First-principles data

Crystal & Symmetry & Case & Functional & Remark & Result \\
\hline
TiRhAs & No. 216 & - & GGA-PBEsol & - & computed smallest direct gap 1.783 eV \\
ZrTeS4 & - & Br substituting for S (next to 2 Te and 1 Zr) in a sheet, 1 in 48 & DFT-LDA & - & net spin moment of the cell 0.961 μB; largest spin moment on one atom 0.148 μB \\
RbTlIn₂Cl₄ & No. 10 & - & DFT-LDA & doubtful: it includes the strain energy of another functional's geometry & energy of formation -1.18 eV/atom \\
Au2Ag7 & P-62m & Zn substituting for Ag (11-fold site), 1 in 21 & vdW-DF2 & doubtful: it includes the strain energy of another functional's geometry & substitution energy -0.13 eV \\
ordered Si₂Se₀.₇₅S₀.₂₅ & No. 8 & - & BEEF-vdW & - & bulk modulus 27 GPa \\
BaPbZr₂O₆ & No. 8 & S substituting for O (site 4 of 4), 1-in-18 replacement & r²SCAN & - & lattice constant a 5.893 Å; lattice constant b 5.853 Å; lattice constant c 9.058 Å; mean distance from the doped site to its 2 nearest neighbours 2.539 Å; change in volume per atom 5.651 % \\
KHO & P21/c & (010) surface, 3.9 Å film & r²SCAN & - & electron affinity 0.75 eV \\
Sc₂Rh₆B & No. 225 & neutral antisite Rh on the Sc sublattice, 36-atom supercell, referenced to the pure elements & SCAN+rVV10 & doubtful: it includes the strain energy of another functional's geometry & defect formation energy 4.00 eV \\
PuNiC₂(010) surface & No. 38 & slab thickness = 9.0 Å & HSE & - & work function 3.77 eV \\
cubic Rb₂TiF₆ & - & S substituting for F, 1-in-24 replacement & GGA-PBEsol & - & mean distance from the doped site to its nearest neighbour 2.417 Å; change in volume per atom 6.980 % \\
Pt5Cu3 & R-3m & - & rMS-RPBEl & - & density of states within about 0.4 eV of the Fermi level 0.776 states/eV per atom \\
WPt₄Cu₃(100) surface & No. 139 & slab thickness = 7.8 Å & HSE & - & work function 5.04 eV \\